DFT results

[r2SCAN ΔSCF on r2SCAN+rVV10 geometries] SiO2 (amorphous, 4.1 surface OH per nm²), N atom (in C6H16HfN2; bonded to 2 C and Hf; one of 2 alike) of the adsorbed product of the step O-H* + O-Hf(NEtMe)3* → (O)2Hf(NEtMe)2* + HNEtMe (earlier: Hf(NEtMe)4 binds at O-H and loses NEtMe as HNEtMe), surface coverage 0.69 nm⁻² (remark: not checked against measurements; one small patch, and a learned potential made the glass; the surface is metastable, as it has a lower form; the product may have lower forms): nitrogen 1s core-level shift (CLS) from the N site with 2 C and one Hf as nearest neighbours in an isolated Hf(NEtMe)4 molecule = 0.48 eV, initial-state contribution to the N 1s core-level shift relative to N bonded to 2 C and Hf in gas-phase Hf(NEtMe)4 = 0.91 eV, final-state contribution to the N 1s core-level shift relative to N bonded to 2 C and Hf in gas-phase Hf(NEtMe)4 = -0.43 eV
[HSE06 ΔSCF on r2SCAN+rVV10 geometries] AlN(10-10) with one NH2 on each surface Al atom and one H on each surface N atom, N atom (in C6H18HfN3; bonded to 2 C and Hf; one of 3 alike) of the adsorbed product of the step N-H* + Hf(NMe2)4 → N-Hf(NMe2)3* + HNMe2, surface coverage 1.08 nm⁻² (remark: not checked against measurements; the product may have lower forms): shift of the nitrogen 1s binding energy from that of nitrogen bonded to 2 C and one Hf in tetrakis(dimethylamino)hafnium vapour = -1.59 eV